DFT results

Within DD-PBE0 on HSE06 geometries, Si_{Zr}–N_{O} in baddeleyite (zirconia) (charge +2, spin 1/2, on the O site with 3 Zr at a mean 2.09 Å, about C1 symmetry, nucleus: N with 1 O at 1.36 Å, 1 Si at 1.84 Å and 1 Zr at 2.24 Å, part of the defect and with the most spin) is found to have an isotropic part of the nitrogen-14 hyperfine tensor of 35.4 MHz, a dipolar hyperfine coupling T of ¹⁴N (A∥ = A_iso + 2T) of 40.3 MHz and a spin-up minus spin-down electron count in the atom's Voronoi cell of 0.731 electrons.

A Ga atom (with a share of the trapped electrons; neighbours O at 1.87, 1.88 and 1.88 Å; nearest metal Ga at 2.40 Å; 2.48 Å from the defect) at an O vacancy holding one H (charge -1; as H on metal; the missing O was bonded to 1 In and 2 Ga; nearest metals Ga at 1.7 Å, Ga at 2.1 Å, Ga at 2.5 Å, In at 3.2 Å and In at 3.4 Å) in non-crystalline In–Ga–Zn oxide with [In]:[Ga]:[Zn] = 1:2:1 was studied in r2SCAN meta-GGA (remark: such values missed their lab check; a learned potential made the glass; metals trap two of the electrons, and in HSE06 such forms are almost never as stable as charge +1; includes a lasting rearrangement of the glass), where its ⁷¹Ga NMR quadrupolar coupling parameter C_Q equals -14.7 MHz and its asymmetry parameter of the nuclear quadrupole interaction equals 0.68.